Calculated properties

DFT-r2SCAN run on O₂ interstitial in amorphous InGaZnO₄ with a low mass density of 5.24 g cm⁻³, charge -1, as a superoxide ion, with O bonded to Zn at 2.02 Å, and O bonded to Zn at 2.04 Å, In at 2.45 Å (remark: a learned potential made the glass) finished: d(O–O) = 1.323 Å, highest harmonic vibrational frequency of the defect atoms (host fixed) = 1193 1/cm, mean q_Bader of that O = -0.38 e